Calculated properties

sodium hexafluoroarsenate (NaAsF₆) (Fm3̄m, No. 225) by r2SCAN -> volume 16.2 Å³ per atom
LaZn2Al2 (I4/mmm) by r2SCAN -> formation energy -0.51 eV per atom
KTiO₂ (R3̄m, No. 166), wavelength: 633, thickness: 10 by PBEsol -> least plasma energy over polarisations 1.01 eV, width of the clear window above the lowest plasmon 1.17 eV, reflectance at 633 nm 36 %, plasmonic quality −ε1/ε2 at 633 nm 0.00, lightness L* 43, redness a* 27
AgLaOS (P4/nmm, No. 129) by r2SCAN+rVV10 (remark: without LO-TO splitting) -> highest zone-center phonon frequency 465 cm⁻¹
Ni₃O₄ (Cmmm, No. 65) by r2SCAN -> largest atomic moment 1.58 μB, magnetisation 0.00 T, lead of parallel spins over the best other order -168.8 meV per magnetic atom
Al2I3Br3 (P31m) by rev-vdW-DF2 -> density 4.41 g/cm³, energy above competing phases 32 meV/atom
K₂ZrSe₃ (C2/m, No. 12) by an independent-particle absorption spectrum (r2SCAN, shifted to HSE06's gap) -> birefringence at 589 nm 0.116, refractive index at 589 nm 2.27, calculated height of the onset of absorption above the band gap 0.02 eV
ZrZnInAl (P4/mmm, No. 123) by r2SCAN -> phonon-limited resistivity at 300 K along the best direction in r2SCAN 8.02 μΩ cm
CaPtSb (Pnma, No. 62) by r2SCAN -> width of the hyperbolic range of photon energy 0.00 eV, chroma C* 4, lightness L* 67, redness a* -1, yellowness b* -3, least plasma energy over polarisations 3.22 eV
CaZnAl (Imma, No. 74) by r2SCAN -> volume 20.2 Å³ per atom
BaZn₂O₃ (Cmc2₁, No. 36) by r2SCAN -> electronic permittivity 3.99, lowest optical vibration at Γ 63 cm⁻¹, highest vibration at Γ, with the longitudinal shift 584 cm⁻¹, mean frequency of the polar vibrations 170 cm⁻¹
HfZrCu (Fmmm) by r2SCAN -> volume 18.7 Å³ per atom